Calculated properties

When Cs2HfBr2Cl3I (space group Fmm2) is calculated with TPSS, the hole effective mass (harmonic mean over directions) is 0.862 m_0.